alpha-aluminium oxide [R-3c, rhombohedral], C on the Al site paired with Si on the Al site (C_Al–Si_Al), charge +2, C3 symmetry, atom: the defect's Si, with 6 O as neighbours; DFT-r2SCAN; Einstein wavenumber ν̃_E in the stiffest direction with the remaining atoms held fixed: 530 cm^-1; Einstein-oscillator wavenumber ν̃_E for one atom vibrating along its second-stiffest axis in an otherwise rigid lattice: 530 cm^-1; lowest principal Einstein frequency of the atom with the rest of the lattice held fixed: 477 cm^-1
nickel monosilicide [Pnma, orthorhombic], MnP structure with b < a < c, under (100) biaxial tension, equal in-plane strains, zero out-of-plane normal stress; DFT-r2SCAN; shortest interatomic distance d(Ni–Si) at the highest stress for pairs that were neighbours before straining: 2.32 Å; length of the longest original Ni–Si bond at the stress maximum: 2.42 Å
gaseous ZrCl3(OCH2CF3), name: trichloro(2,2,2-trifluoroethoxo)zirconium; ωB97M-V//ωB97X-D3(BJ); Zr 4d component of the MO hosting the attached electron after geometry relaxation of the anion: 69 %; Zr 5s component of the MO hosting the attached electron after geometry relaxation of the anion: 14 %; Cl 3p component of the MO hosting the attached electron after geometry relaxation of the anion: 9 %; added-electron orbital character not attributable to occupied free-atom shells (geometry-optimized anion): 6 %; root-mean-square orbital radius r_rms of the excess electron (relaxed anion): 1.6 Å
SnCl3⁺ formation from gaseous SnHCl3⁺ by neutral loss of H; ωB97M-V//ωB97X-D3(BJ) (remark: not checked against measurements); energy change on dissociation at 0 K: 0.65 eV
Ag substituting for Cu at the (101)[010] symmetric tilt grain boundary in θ-CuAl2, solute coverage 1.08 atoms/nm²; RPBE (remark: not checked against measurements; a lower structure of the clean boundary exists); segregation energy at the most favourable site relative to the corresponding bulk CuAl2 site, negative if bound: -0.19 eV
the gas-phase ion-pair formation e⁻ + PtF6 → PtF5⁺ + F⁻ + e⁻; B2GP-PLYP-D3(BJ)//ωB97X-D3(BJ) (remark: not checked against measurements); reaction threshold energy from thermochemistry at 0 K: 11.81 eV
amorphous Si2N2O with 1.7 NH2, 3.4 OH and 3.4 NH per nm², band of the N-H stretch of hydrogen-bonded NH bonded to two Si (the lower in wavenumber of 2 such; one mode per cell), 1.2 nm² cell; rev-vdW-DF2 (remark: one small patch, and a learned potential made the glass); bond length averaged over the stretching bonds: 1.029 Å
free pair of neutral silver and lutetium atoms, lowest electronic state found, relative to the separated-atom limit; scalar-relativistic Hartree-Fock (remark: not checked against measurements); interaction energy at a separation of 0.9 Å: 383.6 eV; interaction energy at a separation of 1 Å: 234.5 eV; interaction energy at a separation of 1.1 Å: 147.5 eV; interaction energy at a separation of 1.2 Å: 94.69 eV; interaction energy at a separation of 1.3 Å: 61.63 eV; interaction energy at a separation of 1.4 Å: 40.53 eV
silicon dangling bond with three carbon back bonds near the interface between SiO2 and the polar surfaces of 4H-SiC, 0.8 Å into the 4H-SiC from interface 1, the Si face, (0001), of 4H-SiC against SiO2, total charge 0, reaction: Si-H + H2O → Si-OH + H2; r²SCAN+rVV10 (remark: one path at one site in one model; not checked against measurements); ΔE‡ (forward): 1.89 eV; reverse activation energy: 1.98 eV; EFS − EIS: -0.09 eV
elemental silicon [Fd-3m, cubic], interstitial B at the 90° Shockley partial, Burgers vector 1/6⟨112⟩, line along ⟨110⟩, glide plane (111), core structure: glide set, with the double-period reconstruction, one defect per 15.4 Å of line; DFT-r2SCAN (remark: this method missed its lab check; the core shifts or is rebuilt, so it depends on the defects' spacing); binding energy to the dislocation (positive = attractive) at a Fermi level 0.07 eV above the VBM: 1.69 eV; binding energy to the dislocation (positive = attractive) at a Fermi level 0.59 eV above the VBM: 2.28 eV
SiHOC(CH3)(CHC(CH3)(O))/Ni(111); rev-vdW-DF2; nearest-neighbour C_ads–Ni_surf distance: 2.00 Å; nearest-neighbour O_ads–Ni_surf distance: 1.98 Å; nearest-neighbour Si_ads–Ni_surf distance: 2.20 Å; longest C–C bond in the adsorbed species: 1.51 Å; length of the longest C-O bond within the adsorbed species: 1.39 Å; d_O–Si of the adsorbed species: 1.70 Å
M-phase (P21/c) Hf0.5Zr0.5O2 (100) film with 8 layers of metal ions and vacuum on both sides, bare, with alternating planes of hafnium and zirconium; r²SCAN+rVV10 (remark: not checked against measurements; the k-mesh can miss a band edge); electron affinity (EA) based on the bulk conduction band edge, averaged over the top and bottom surfaces: 3.55 eV